Relaxed structures from a DFT study of the reaction Si3H8* → SiH3SiHSiH3* + H* on Si-terminated TaSi2(10-12) precovered with 7.9 CH3O per nm²

They can include metastable forms and reference structures, such as a clean host or a free molecule. Learned potentials proposed many of the starting structures, and made any amorphous part.

A slab (C12H36O12Si60Ta27), relaxed in rev-vdW-DF2 with the first 45 atoms held:
147
Lattice="14.3049 0 0 -4.6427 10.6756 0 0 0 27.5" pbc="T T F"
Si 10.787 1.638 6
Si 6.519 2.264 6.038
Si -0.298 5.197 6
Si 9.74 5.822 6.038
Si 2.923 8.755 6
Si -1.344 9.381 6.038
Si 13.721 0.529 6.488
Si 2.636 4.087 6.488
Si 5.857 7.646 6.488
Ta 8.317 0.564 6.88
Si 4.068 1.101 6.86
Ta 11.538 4.123 6.88
Si 7.289 4.66 6.86
Ta 0.454 7.681 6.88
Si 10.509 8.218 6.86
Ta 0.257 3.004 7.31
Ta 3.478 6.563 7.31
Ta 6.698 10.121 7.31
Ta 1.67 0.107 7.74
Ta 4.891 3.665 7.74
Ta 8.112 7.224 7.74
Si 9.069 3.049 7.759
Si -2.015 6.607 7.759
Si 1.205 10.166 7.759
Si 12.182 1.921 8.132
Si 1.098 5.48 8.132
Si 4.319 9.038 8.132
Si 6.761 2.045 8.581
Si 2.493 2.671 8.62
Si 9.981 5.604 8.581
Si 5.714 6.229 8.62
Si -1.103 9.162 8.581
Si 8.935 9.788 8.62
Si 9.695 0.936 9.069
Si -1.389 4.494 9.069
Si 1.831 8.053 9.069
Si 0.042 1.508 9.442
Si 3.263 5.067 9.442
Si 6.483 8.625 9.442
Ta 4.291 0.971 9.461
Ta 7.512 4.53 9.461
Ta 10.733 8.088 9.461
Ta 10.536 3.411 9.891
Ta -0.548 6.97 9.891
Ta 2.672 10.528 9.891
Ta 11.955 0.517 10.284
Si 5.067 3.451 10.325
Ta 0.861 4.09 10.302
Si 8.279 7.01 10.324
Ta 4.088 7.639 10.272
Si -2.804 10.575 10.328
Si 8.197 2.32 10.667
Si 11.405 5.865 10.699
Si 0.322 9.444 10.696
Si 12.786 3.092 11.126
Si 4.921 10.202 11.142
Si 2.68 2.46 11.232
Si 5.902 5.99 11.228
Si 1.666 6.665 11.276
Si 9.113 9.575 11.309
Si -2.149 8.483 11.691
Si 5.666 1.384 11.754
Si 8.854 4.932 11.777
Ta 0.263 1.427 11.984
Ta 3.466 4.993 11.982
Ta 6.689 8.505 11.993
Si 10.415 1.901 12.168
Si -0.758 5.535 12.199
Si 2.521 9.014 12.154
Ta 3.362 0.245 12.382
Ta 6.577 3.778 12.428
Ta 9.814 7.357 12.4
Ta 7.989 0.92 12.764
Ta 11.153 4.416 12.821
Si 12.177 0.239 12.892
Si 4.327 7.509 12.869
Ta 0.088 8.065 12.894
Si 0.928 3.843 12.964
Si 4.184 2.844 13.13
Si 7.427 6.412 13.295
Si -3.676 9.928 13.295
Si 12.807 2.546 13.644
Si 8.957 3.163 13.627
Si -2.358 6.829 13.712
Si 1.091 10.437 13.679
Si 5.052 9.845 13.77
O 3.53 1.636 14.186
O 6.541 5.176 14.172
Si 2.562 5.747 14.232
O 8.729 6.699 14.44
O 1.515 7.115 14.559
O 1.316 4.513 14.707
O -1.255 7.756 14.67
O 11.682 5.447 14.782
O -3.804 9.655 14.964
O 5.487 0.086 15.336
H 1.854 2.01 15.345
O 12.884 2.392 15.34
H -0.635 4.926 15.333
H 7.946 8.453 15.288
O 5.423 9.393 15.37
C 2.91 1.726 15.464
H 2.934 8.321 15.518
H 0.108 0.83 15.635
C 6.519 4.857 15.562
O 3.546 5.691 15.588
C 8.506 7.547 15.58
H 7.073 1.423 15.651
H 5.83 4.01 15.69
C 1.918 7.931 15.686
H 11.81 0.663 15.807
H 10.849 2.17 15.798
C 0.342 4.709 15.774
H 1.223 8.764 15.782
H 2.99 0.745 15.948
H 7.524 4.559 15.907
C 11.837 1.74 16.049
H 10.049 4.989 15.974
H 9.484 7.833 15.982
C -1.352 8.242 16.018
C -4.328 10.485 15.986
H 3.434 2.479 16.071
C 11.108 5.264 16.081
H 6.146 5.725 16.125
H -0.868 9.228 16.064
C 6.232 0.942 16.184
H 9.14 0.376 16.263
H 7.93 6.998 16.34
H -2.408 8.344 16.294
H 0.288 3.787 16.367
H 0.67 5.553 16.392
H 9.033 10.057 16.366
C 4.908 10.057 16.515
H 5.575 1.734 16.583
H 11.653 4.453 16.587
H 1.906 7.339 16.613
H 11.196 6.188 16.671
H -0.839 7.541 16.696
H -3.61 10.524 16.826
H 2.661 4.301 16.886
C 3.351 5.159 16.88
H 6.632 0.362 17.035
H 4.107 9.456 16.98
H 12.021 1.861 17.13
H 4.323 4.82 17.275
H 5.717 10.18 17.253
H 2.958 5.924 17.576
